First-principles data

1. calcium indium sulfide (Pnma, no. 62): r2SCAN+rVV10 binding energy of a hydrogen-like donor 41.7 meV, orbital radius of a hydrogen-like donor 17.1 Å, static permittivity that screens a point charge 10.1
2. Tl4TiO4 (I-4, no. 82): r2SCAN binding energy of a hydrogen-like donor 30.1 meV, orbital radius of a hydrogen-like donor 13.2 Å, binding energy of a hydrogen-like acceptor 78.1 meV, orbital radius of a hydrogen-like acceptor 5.3 Å, static permittivity that screens a point charge 18.2
3. Na2ScInS4 (P2/m, no. 10): r2SCAN+rVV10 binding energy of a hydrogen-like donor 58.5 meV, orbital radius of a hydrogen-like donor 9.0 Å, static permittivity that screens a point charge 13.6
4. TlSnSbO6 (P312): r2SCAN binding energy of a hydrogen-like donor 12.81 meV, orbital radius of a hydrogen-like donor 39.7 Å, static permittivity that screens a point charge 14.1
5. Hg2Al4GeSiAs8 (C2, no. 5): r2SCAN+rVV10 binding energy of a hydrogen-like donor 7.1 meV, orbital radius of a hydrogen-like donor 72.7 Å, static permittivity that screens a point charge 13.9
6. HgZn4S5 (I-4, no. 82): r2SCAN binding energy of a hydrogen-like donor 25.6 meV, orbital radius of a hydrogen-like donor 27.4 Å, static permittivity that screens a point charge 10.3
7. AcZrO2N (Pnma, no. 62): PBEsol binding energy of a hydrogen-like donor 0.7 meV, orbital radius of a hydrogen-like donor 92.6 Å, static permittivity that screens a point charge 111.2
8. CdIn2SnP4 (I-4, no. 82): r2SCAN+rVV10 binding energy of a hydrogen-like donor 6.0 meV, orbital radius of a hydrogen-like donor 92.8 Å, static permittivity that screens a point charge 13.0